First-principles data

LDA run on monoclinic Ag2CuSn (space group P21/m, monoclinic), +1.5% biaxial strain parallel to (100) finished: distance from Ag to its farthest first-shell neighbor = 3.241 Å, strain along the (100) plane normal = -1.846 %
PBEsol run on monoclinic AgAsO2 (space group C2, monoclinic), uniaxial strain ε = +1.5% along [001] finished: distance from Ag to its farthest first-shell neighbor = 2.619 Å, average strain perpendicular to the loading direction = -0.423 %
r2SCAN run on alpha-Ag3VO4, -0.75% biaxial strain parallel to (001) (remark: doubtful: two programs disagree under PBEsol) finished: distance from Ag to its farthest first-shell neighbor = 2.404 Å
PBEsol run on orthorhombic W6Ag (space group Fmmm, orthorhombic), +1.6% biaxial strain parallel to (100) finished: distance from Ag to its farthest first-shell neighbor = 3.322 Å, strain along the (100) plane normal = -1.296 %